{"compound": "single Ta atom on freestanding monolayer 1H-WS2 with one W and its six coordinating S atoms removed", "system": "relaxed adsorbed position, 74 atoms per periodic cell of the sheet", "method": "r2SCAN+rVV10", "E_HOMO vs. vacuum level on the side with the atom [eV]": -5.73, "LUMO level, with the atom-side vacuum level as zero [eV]": -5.27}
{"compound": "one Li atom on unsupported monolayer 1H-MoS2 with a 21.8° tilt boundary of pentagon-heptagon pairs, S-S bonded", "system": "relaxed adsorbed position, 120 atoms per periodic cell of the sheet", "method": "HSE06+rVV10 on r2SCAN+rVV10 geometries", "remark": "the cell has a second, opposite boundary; the spin state depends on the k-mesh", "E_HOMO vs. vacuum level on the side with the atom [eV]": -5.51, "LUMO level, with the atom-side vacuum level as zero [eV]": -5.13}
{"compound": "one Ca atom on a perfect, vacancy-free 1T-HfS2 ML sheet (freestanding)", "system": "relaxed adsorbed position, 48 atoms per periodic cell of the sheet", "method": "HSE06+rVV10 on r2SCAN+rVV10 geometries", "remark": "the spin state depends on the k-mesh", "E_HOMO vs. vacuum level on the side with the atom [eV]": -3.99, "LUMO level, with the atom-side vacuum level as zero [eV]": -3.73}
{"compound": "one Ir atom on free-standing monolayer 1T-HfS2 with two S vacancies, one in each face and as close as they can be", "system": "where it lands, in a periodic sheet of 46 atoms", "method": "HSE06+rVV10 on r2SCAN+rVV10 geometries", "remark": "the spin state depends on the k-mesh", "E_HOMO vs. vacuum level on the side with the atom [eV]": -5.05, "LUMO level, with the atom-side vacuum level as zero [eV]": -4.70}
{"compound": "isolated copper atom on a free-standing hexagonal BN monolayer with a single nitrogen vacancy", "system": "adsorption from the upper side, 71 sheet atoms per supercell", "method": "HSE06+rVV10 on r2SCAN+rVV10 geometries", "E_HOMO vs. vacuum level on the side with the atom [eV]": -4.67, "LUMO level, with the atom-side vacuum level as zero [eV]": -2.09}
{"compound": "single V atom on defective monolayer h-BN (divacancy, free-standing)", "system": "relaxed adsorbed position, 70 atoms per periodic cell of the sheet", "method": "r2SCAN+rVV10", "E_HOMO vs. vacuum level on the side with the atom [eV]": -4.02, "LUMO level, with the atom-side vacuum level as zero [eV]": -2.58}
{"compound": "one Pb atom on free-standing monolayer 1H-MoS2 with one Mo vacancy", "system": "where it lands, in a periodic sheet of 80 atoms", "method": "r2SCAN+rVV10", "E_HOMO vs. vacuum level on the side with the atom [eV]": -5.31, "LUMO level, with the atom-side vacuum level as zero [eV]": -4.91}
{"compound": "free-standing monolayer 1T-HfS2 with one S vacancy in the upper face", "system": "in a periodic sheet of 47 atoms", "method": "HSE06+rVV10 on r2SCAN+rVV10 geometries", "highest filled level relative to the vacuum (upper face) [eV]": -5.17, "lowest empty level relative to the vacuum (upper face) [eV]": -4.81}